DFT results

1. GaN channel with an a-Sc0.9Ba0.1O1.45 dielectric: dielectric-dependent PBE0 (remark: a learned potential made the glass) calculated Eg (insulator) 5.879 eV
2. GaN channel with an a-Ta0.7Al0.3O2.2 dielectric: dielectric-dependent PBE0 (remark: a learned potential made the glass) calculated Eg (insulator) 6.084 eV
3. SiGe channel with an a-Sc0.6Zr0.4O1.7 dielectric: dielectric-dependent PBE0 (remark: a learned potential made the glass; this method failed its lab check) calculated Eg (insulator) 5.636 eV
4. amorphous Zr0.9Ga0.1O1.95 on GaP: dielectric-dependent PBE0 (remark: a learned potential made the glass; this method failed its lab check) calculated Eg (insulator) 5.646 eV
5. amorphous Ca0.7Ti0.3O1.3 on GaN: dielectric-dependent PBE0 (remark: a learned potential made the glass) calculated Eg (insulator) 5.762 eV
6. GaN channel with an a-Si0.6Nb0.4O2.2 dielectric: dielectric-dependent PBE0 (remark: a learned potential made the glass) calculated Eg (insulator) 6.666 eV
7. 4H-SiC channel with an a-Y0.8Ga0.2O0.91N0.39 dielectric: dielectric-dependent PBE0 (remark: a learned potential made the glass) calculated Eg (insulator) 3.804 eV
8. amorphous Nd0.6Hf0.4O1.7 on GaN: dielectric-dependent PBE0 (remark: a learned potential made the glass; 4f levels left out) calculated Eg (insulator) 5.713 eV
9. GaN channel with an a-In0.6Ti0.4O1.7 dielectric: dielectric-dependent PBE0 (remark: a learned potential made the glass) calculated Eg (insulator) 4.086 eV
10. GaN channel with an a-Al0.9Ca0.1O1.45 dielectric: dielectric-dependent PBE0 (remark: a learned potential made the glass) calculated Eg (insulator) 7.079 eV
11. GaN channel with an a-Y2O3 dielectric: dielectric-dependent PBE0 (remark: a learned potential made the glass) calculated Eg (insulator) 5.461 eV
12. amorphous Mg0.5Si0.5O0.91N0.39 on GaN: dielectric-dependent PBE0 (remark: a learned potential made the glass) calculated Eg (insulator) 5.693 eV
13. Ga2AsP channel with an a-Mg0.6Zr0.4O1.4 dielectric: dielectric-dependent PBE0 (remark: a learned potential made the glass; this method failed its lab check) calculated Eg (insulator) 6.018 eV
14. GaN channel with an a-Tm0.7Sc0.3O1.5 dielectric: dielectric-dependent PBE0 (remark: a learned potential made the glass; 4f levels left out) calculated Eg (insulator) 5.856 eV
15. SiGe channel with an a-Al0.8Si0.2O1.6 dielectric: dielectric-dependent PBE0 (remark: a learned potential made the glass; this method failed its lab check) calculated Eg (insulator) 7.533 eV
16. GaN channel with an a-Sc2Zn2O5 dielectric: dielectric-dependent PBE0 (remark: a learned potential made the glass) calculated Eg (insulator) 4.648 eV
17. 4H-SiC channel with an a-Hf0.7Ga0.3O1.35N0.34 dielectric: dielectric-dependent PBE0 (remark: a learned potential made the glass) calculated Eg (insulator) 4.590 eV
18. InAlAs2 channel with an a-CaO dielectric: dielectric-dependent PBE0 (remark: a learned potential made the glass; this method failed its lab check) calculated Eg (insulator) 4.768 eV
19. 3C-SiC channel with an a-Al2Sn2O7 dielectric: dielectric-dependent PBE0 (remark: a learned potential made the glass; this method failed its lab check) calculated Eg (insulator) 4.338 eV
20. InSb channel with an a-Ti0.7Hf0.3O2 dielectric: dielectric-dependent PBE0 (remark: a learned potential made the glass; this method failed its lab check) calculated Eg (insulator) 4.917 eV
21. Si channel with an a-Sc0.7Si0.3O1.65 dielectric: dielectric-dependent PBE0 (remark: a learned potential made the glass; this method failed its lab check) calculated Eg (insulator) 6.839 eV
22. GaN channel with an a-La0.8Be0.2O1.4 dielectric: dielectric-dependent PBE0 (remark: a learned potential made the glass) calculated Eg (insulator) 5.236 eV
23. amorphous Al0.9Zr0.1O1.13N0.28 on GaN: dielectric-dependent PBE0 (remark: a learned potential made the glass) calculated Eg (insulator) 5.845 eV
24. GaN channel with an a-La0.6Nb0.4O1.9 dielectric: dielectric-dependent PBE0 (remark: a learned potential made the glass) calculated Eg (insulator) 5.386 eV
25. amorphous Hf0.8Zn0.2O1.8 on GaN: dielectric-dependent PBE0 (remark: a learned potential made the glass) calculated Eg (insulator) 5.880 eV
26. ML MoS2 channel with an a-Al0.9Si0.1O1.55 dielectric: dielectric-dependent PBE0 (remark: a learned potential made the glass; this method failed its lab check) calculated Eg (insulator) 7.502 eV
27. Si channel with an a-Sc0.7Ca0.3O1.35 dielectric: dielectric-dependent PBE0 (remark: a learned potential made the glass; this method failed its lab check) calculated Eg (insulator) 5.758 eV
28. GaN channel with an a-Ca0.7Be0.3O dielectric: dielectric-dependent PBE0 (remark: a learned potential made the glass) calculated Eg (insulator) 5.423 eV
29. GaN channel with an a-Al0.9Sc0.1O1.5 dielectric: dielectric-dependent PBE0 (remark: a learned potential made the glass) calculated Eg (insulator) 7.001 eV
30. InAlAs2 channel with an a-Al0.5Si0.5O1.27N0.32 dielectric: dielectric-dependent PBE0 (remark: a learned potential made the glass; this method failed its lab check) calculated Eg (insulator) 6.894 eV
31. GaAs channel with an a-B0.9Ti0.1O1.55 dielectric: dielectric-dependent PBE0 (remark: a learned potential made the glass; this method failed its lab check) calculated Eg (insulator) 8.672 eV
32. 4H-SiC channel with an a-Zr0.7B0.3O1.35N0.34 dielectric: dielectric-dependent PBE0 (remark: a learned potential made the glass) calculated Eg (insulator) 4.655 eV